DFT results

compound & symmetry & case & theory & remark & result \\
\hline
TiNb$_2$O$_5$ & P$\bar{1}$ & - & r2SCAN+U & - & computed band gap 0.53 eV \\
Y$_6$Rh$_5$Cu & Cmmm & - & r2SCAN & - & energy of formation -0.76 eV/atom \\
BaAcZrNbON$_4$ & P4mm & - & HSE06 & - & computed band gap 0.00 eV \\
MoTe & C2/m & - & r2SCAN+rVV10 & - & density 7.05 g/cm³; energy above competing phases 3 meV/atom; cohesive energy 4.50 eV/atom; states at Fermi level 0.35 per eV per atom \\
Ni$_2$ZrTe$_3$ & P2$_1$/m & - & r2SCAN+rVV10 & the magnetic order is undecided & net moment 0.13 μB/atom \\
(110) MoFe$_3$Al$_8$ surface & P4/mmm & - & r2SCAN & - & surface energy 1.60 J/m2 \\
MnFeB & P6$_3$mc & - & PBEsol & - & density 7.67 g/cm³; energy above competing phases 282 meV/atom; states at Fermi level 0.55 per eV per atom \\
Ba$_2$(AsO$_4$)F & P4/nmm & - & r2SCAN & - & computed least direct gap 4.66 eV \\
CuTi2MoO6 & P-1 & - & r2SCAN+U & - & net moment 0.30 μB/atom \\
Pd$_5$Ge & C2/m & - & r2SCAN & - & shear modulus 47 GPa; Young's modulus 129 GPa \\
betaII-Li$_2$MnSiO$_4$ & - & - & HSE06 & - & computed least direct gap 4.93 eV; density 3.18 g/cm³; energy above competing phases -28 meV/atom \\
(110) WFe$_2$CoP$_2$ surface & Pmn2$_1$ & - & r2SCAN & - & surface energy 1.99 J/m2 \\
GeMoO$_5$ & P4/n & - & r2SCAN & - & volume 12.5 Å³/atom \\
Li$_6$Mn$_2$ON$_2$S & P4mm & - & r2SCAN & - & density 2.93 g/cm³; energy above competing phases 98 meV/atom; cohesive energy 3.68 eV/atom \\
TiTa$_2$O$_7$ & P2$_1$/c & spin polarization neglected & r2SCAN+rVV10 & - & energy of formation -3.20 eV/atom \\
Sr2Cu3O5 & Immm & - & G0W0@HSE06 & - & least direct gap within one spin by G0W0 from HSE06 3.65 eV; splitting of the conduction edge between the spins by G0W0 from HSE06 0.00 eV; band gap by G0W0 from HSE06 3.22 eV; splitting of the valence edge between the spins by G0W0 from HSE06 0.00 eV \\